Computed values

compound & system & method & remark & core-level Al 2p3/2 binding-energy shift (relative to the substrate's own line) [eV] \\
\hline
amorphous Al2O3 with 7.2 OH per nm² & surface Al atom (bonded to 5 O, and to Cl of the adsorbate; 2.0 Å below the adsorbate-free surface's top heavy atom) beside intact adsorbed HfCl4, coverage 0.90 per nm² & HSE06 ΔSCF on r²SCAN+rVV10 geometries & its lab check passed, but had no case like this; one small patch, and a learned potential made the glass; the surface is metastable, as it has a lower form; a bond of the surface opens & 0.59 \\